Computed values

PBEsol predicts that a V4Mo5(110) slab (C2/m, #12) (thickness t = 11.2 Å) has an E_surf of 3.35 J/m2.
PBEsol gives a Sc2NiAg(110) slab (P4/mmm, #123) (thickness t = 6.7 Å) an E_surf of 1.32 J/m2.
r²SCAN+rVV10 predicts that a Pb3SnS4(010) slab (P21/m, #11) (thickness t = 10.3 Å) has an E_surf of 0.52 J/m2.
HSE06 gives a Pt4AgCu5(101) slab (P4/mmm, #123) (thickness t = 8.1 Å) (remark: doubtful: it includes the strain energy of another functional's geometry) an E_surf of 1.65 J/m2.
MACE-MPA-0+D3(BJ) (machine-learned potential) gives the (11-20) surface of Cd3Zn2SSe4 (R3m) (4.1 Å film) an E_surf of 0.41 J/m2.
r2SCAN predicts that the (110) surface of CsBr2 (I4/mmm) (6.9 Å film) has an E_surf of 0.08 J/m2.
HSE06 gives a CeAgSi2(001) slab (Cmcm, #63) (thickness t = 6.2 Å) (remark: doubtful: it includes the strain energy of another functional's geometry) an E_surf of 1.20 J/m2.
r²SCAN+SOC gives a CsCl-type LaTl(110) slab (Pm-3m, #221) (thickness t = 8.3 Å) (remark: doubtful: it includes the strain energy of another functional's geometry) an E_surf of 0.81 J/m2.
MACE-MPA-0 (machine-learned potential) predicts that a β-chromium heminitride(10-10) slab (thickness t = 16.3 Å) has an E_surf of 2.58 J/m2.
PBEsol gives a Pb5SSe2Te2(010) slab (Imm2, #44) (thickness t = 9.3 Å) an E_surf of 0.24 J/m2.
r2SCAN gives a Heusler MgPd2Sb(110) slab (thickness t = 4.6 Å) an E_surf of 0.76 J/m2.
BEEF-vdW predicts that the (100) surface of CaRh2Al2 (P4/mbm) (3.7 Å film) has an E_surf of 1.82 J/m2.